Calculations on Mo1 Nb2 Si6 (space group Immm) with PET-OMat-S (machine-learned potential) yield a lowest optical phonon at the zone centre (negative if imaginary) of 181.2 cm⁻¹.

With PET-OMat-S (machine-learned potential), we obtain for Cu1 In1 Li2 (space group Fm-3m) a lowest optical phonon at the zone centre (negative if imaginary) of 84.66 cm⁻¹.

Calculations on VSnS4 (space group Cmmm) with SevenNet-0 (machine-learned potential) yield a lowest optical phonon at the zone centre (negative if imaginary) of -96.27 cm⁻¹.

With PET-MAD-S 1.6 (machine-learned potential), we obtain for N8 Si1 Ti5 (space group R-3m) a lowest optical phonon at the zone centre (negative if imaginary) of 25.47 cm⁻¹.

With PBE+D3(BJ), we obtain for zinc silicon nitride (ZnSiN2) (space group R-3m) a lowest optical phonon at the zone centre (negative if imaginary) of 118.2 cm⁻¹.

Calculations on Hg1 Mg1 Se2 (space group P3m1) with DFT-r2SCAN yield a lowest optical phonon at the zone centre (negative if imaginary) of 33.95 cm⁻¹.

With DFT-PBEsol, we obtain for Sc2Si2O7 (space group P21/m) a lowest optical phonon at the zone centre (negative if imaginary) of 142.5 cm⁻¹, a mean electronic relative permittivity of 3.783 and a long-wavelength refractive index (mean over directions) of 1.945. Experiment gives Sc2Si2O7 (C2/m) a refractive index of 1.803 (at 589 nm, greatest principal value).

With PBE+D3(BJ), we obtain for Br4 In1 Na1 (space group P3m1) a lowest optical phonon at the zone centre (negative if imaginary) of 32.09 cm⁻¹.

With DFT-PBEsol, we obtain for Al3 As1 P2 (space group P3m1) a lowest optical phonon at the zone centre (negative if imaginary) of 75.04 cm⁻¹.

Calculations on In1 N5 Sc4 (space group R-3m) with MACE-MPA-0 (machine-learned potential) yield a lowest optical phonon at the zone centre (negative if imaginary) of 88.85 cm⁻¹.

With rigid-ion Morse (force field), we obtain for Ba1 Ca1 Ge2 O6 (space group P4/mmm) a lowest optical phonon at the zone centre (negative if imaginary) of 138.1 cm⁻¹.

Calculations on C2 Si1 Sn1 (space group P63mc) (under uniaxial strain of -1.5% in the [0001] direction) with DFT-PBE yield a lowest optical phonon at the zone centre (negative if imaginary) of 83.45 cm⁻¹ and a mean electronic relative permittivity of 8.351.